Calculated properties

Q: What does CCSD(T)//ωB97X-D3(BJ) give for the gas-phase dissociative electron attachment e⁻ + ZrCl4(OH2) → ZrCl3(OH2) + Cl⁻ (remark: not checked against measurements)?
A: The 0 K thermochemical limit for the reaction is 1.24 eV.

Task: estimate the RPBE on rescaled r2SCAN geometries result for a free-standing 1.04 nm thick (0001) film of Pt2Al3 [P-3m1] (10 atomic layers, both faces Al-terminated and cut 0.97 Å above the next Pt layer, 300 K, current along [11-20]) (remark: not checked against measurements).
Answer: width-normalised ballistic conductance for a chemical potential shift of -0.2 eV 7.37 G₀/nm, width-normalised ballistic conductance for a chemical potential shift of -0.1 eV 6.62 G₀/nm, width-normalised ballistic conductance for a chemical potential shift of +0.1 eV 5.52 G₀/nm and width-normalised ballistic conductance for a chemical potential shift of +0.2 eV 5.27 G₀/nm